Simulation summary

alpha-cristobalite SiO2 (101) surface carrying 4.9 × 10¹⁴ single silanols/cm², band of the O-H stretch of hydrogen-bonded OH bonded to Si (one mode per cell) at the reacting site before the step O-HfCl3* + tBuOH → O-HfCl2(OtBu)* + HCl (earlier: HfCl4 binds at O-H and loses Cl as HCl), 1.6 nm² cell | rev-vdW-DF2 (remark: not checked against measurements) | integrated IR absorption intensity per cell, polarised along the surface normal: 120 km/mol